* amorphous Al2O3 bearing 7.2 fluorine atoms per square nanometer, surface Al atom (bonded to F and 4 O, and to F of the adsorbate; 1.8 Å below the adsorbate-free surface's top heavy atom) beside intact adsorbed CHF3, coverage 0.90 per nm²: r2SCAN ΔSCF on r2SCAN+rVV10 geometries (remark: its lab check passed, but had no case like this; one small patch, and a learned potential made the glass; the surface is metastable, as it has a lower form; its calibration, in a metal, may not carry over) Al 2p3/2 BE (vs. E_vac of the adsorbate-free surface, one-point calibration to experiment) 82.17 eV
* bare NiAl(110), surface Al atom (bonded to 6 Ni and 4 Al, and to O of the adsorbate; 0.1 Å above the adsorbate-free surface's top heavy atom; one of 2 alike) beside intact adsorbed Cr(CO)6, coverage 1.08 per nm²: PBEsol ΔSCF on r2SCAN+rVV10 geometries (remark: its lab check passed, but had no case like this; its calibration, in a metal, may not carry over; at best metastable, as a reacted form is lower) binding energy Eb of the aluminum 2p3/2 level with respect to the Fermi energy after calibration to one experimental line 73.01 eV
* α-cristobalite SiO2(101) with 4.9 Q³ silanols/nm², Al atom (in C3H9Al; bonded to 3 C, and to O of the surface) of the adsorbed product of the step O-SiMe3* + Al2Me6 → O-Al2Me5* + SiMe4 (earlier: SiMe3(NMe2) binds at O-H and loses NMe2 as HNMe2), coverage 0.61 per nm²: r2SCAN ΔSCF on r2SCAN+rVV10 geometries (remark: its lab check passed, but had no case like this; its calibration, in a metal, may not carry over; the product may have lower forms) Al 2p3/2 BE (vs. E_vac of the adsorbate-free surface, one-point calibration to experiment) 78.84 eV
* bare AlN(10-10), surface Al atom (bonded to 3 N, and to S of the adsorbate; level with the adsorbate-free surface's top heavy atom; Al-N 1.85 to 1.91 Å, Al-adsorbate S 2.39 Å) beside reacted EtSH (split into C2H5S (on Al) and H (on N)), coverage 1.08 per nm²: r2SCAN ΔSCF on r2SCAN+rVV10 geometries (remark: its lab check passed, but had no case like this; its calibration, in a metal, may not carry over; other products may be lower) Al 2p3/2 BE (vs. E_vac of the adsorbate-free surface, one-point calibration to experiment) 78.44 eV